Computed values

* one Ne atom on a free-standing trigonal-prismatic (1H) MoSe2 monolayer with one upper-plane Se atom exchanged for O: HSE06-D3(BJ) on r²SCAN+rVV10 geometries (remark: r2SCAN+rVV10 missed its lab check on the few such cases measured) adsorption energy (in its physisorption well on the upper side, negative if bound) -0.061 eV
* Ni at the Σ13 (510)[001] symmetric tilt grain boundary in bcc Mo, area per solute atom of 0.76 nm²: DFT-PBEsol (remark: only its sign in r2SCAN was checked against measurements) Rice-Wang change in the work of separation per solute atom (negative if embrittling) (solute at its most stable site on either fracture surface) -0.13 eV
* fluorinated α-Al2O3(1-102), with 8.2 terminal F and 8.2 bridging F per nm², etch step *AlF3 + *O + HF(g) + HF(g) → *AlF3-F + *O-H + HF(g), where F is shared with Al (HF splitting its H-F bond over AlF3 and O, with a second HF as the proton's relay), periodic surface cell, 1.22 nm² in area: ωB97M-V//r²SCAN+rVV10 (remark: not checked against measurements; the surface is metastable, as it has a lower form) reaction energy (from the separated reactants to the separated products) -1.43 eV
* S in place of one Si atom 4.5 Å below the Mo/Si-terminated tetragonal MoSi2(110) surface: rev-vdW-DF2 height of S above the clean surface's top atoms -4.54 Å, displacement of S from the lattice site 0.07 Å, distance from S to the nearest Mo 2.49 Å, distance from S to the nearest Si 2.65 Å, Bader charge of S -0.81 e, largest displacement of a host atom 0.11 Å
* gaseous W(iPr)F5, name: pentafluoro(isopropyl)tungsten: G0W0@ωB97X-D3(BJ)//ωB97X-D3(BJ) (remark: not checked against measurements) binding energy of occupied level 13 (counted from the highest, with levels of like energy grouped) 17.3 eV, binding energy of occupied level 14 (counted from the highest, with levels of like energy grouped) 17.5 eV, binding energy of occupied level 15 (counted from the highest, with levels of like energy grouped) 17.9 eV, binding energy of occupied level 16 (counted from the highest, with levels of like energy grouped) 18.3 eV, binding energy of occupied level 17 (counted from the highest, with levels of like energy grouped) 20.1 eV, binding energy of occupied level 18 (counted from the highest, with levels of like energy grouped) 23.1 eV
* hafnium(IV) oxide (Pca21), tantalum–carbon defect pair (Ta_Hf–C_O), most stable geometry for each charge state: DD-r²SCAN (remark: not checked against measurements) lowest principal value of the elastic dipole (positive if it expands the crystal) (charge +3, Fermi level at the valence band top) -1.5 eV, middle principal value of the elastic dipole (positive if it expands the crystal) (charge +3, Fermi level at the valence band top) 7.3 eV, highest principal value of the elastic dipole (positive if it expands the crystal) (charge +3, Fermi level at the valence band top) 10.9 eV
* parallel AbC AbbA stacking of a GaSe-prototype AlS layer on a HfS2 layer, registry given bottom first, anions in caps, strained to a shared lattice constant a: HSE06 on r²SCAN+rVV10 geometries (remark: not checked against measurements) valence band maximum relative to the vacuum above (at 0.30 of the way from Γ to K) -6.630 eV, share of the valence band maximum on layer 1 from the bottom 11 %, share of the valence band maximum on layer 2 from the bottom 89 %, conduction band minimum relative to the vacuum above (at M) -4.963 eV, share of the conduction band minimum on layer 1 from the bottom 100 %, share of the conduction band minimum on layer 2 from the bottom 0.00 %
* amorphous indium gallium zinc oxide with an atomic ratio of In:Ga:Zn = 3:2:1, O atom (bonded to 2 In and 1 Ga; 3.74 Å from the defect) at an O vacancy holding one H (charge -1; as H on metal; the missing O was bonded to 3 In; nearest metals In at 1.9 Å, In at 2.0 Å, In at 2.4 Å, In at 3.0 Å and Ga at 3.5 Å): LAK on r²SCAN geometries (remark: such values missed their lab check; a learned potential made the glass; metals trap two of the electrons, and in HSE06 such forms are almost never as stable as charge +1; the sign means little, as η is near 1) quadrupole coupling C_Q of ¹⁷O -5.07 MHz